Computed values

RuRhAu2 (F222, No. 22) by optB86b-vdW (remark: doubtful: it includes the strain energy of another functional's geometry) → energy of mixing from RhAu and RuAu in the I41/amd structure 24.04 meV/atom